We ran r2SCAN+rVV10 on W3S2Te2Se2 in Imm2 and found that its average nearest-neighbor distance around Te (CN = 3) is 2.712 Å.